Simulation summary

Compound & System & Theory & Bader charge of Zn (average) [e] & Bader charge of Li (average) [e] & Bader charge of Sc (average) [e] & Bader charge of O (average) [e] \\
\hline
layered hexagonal ZnO alloyed with Li and Sc (8.33% and 8.33% of the cation sublattice, respectively), flat layers imposed & 0 GPa, Zn$_{40}$Li$_4$Sc$_4$O$_{48}$ quasirandom supercell, single configuration & r2SCAN+rVV10 & 1.30 & 0.90 & 2.04 & -1.33 \\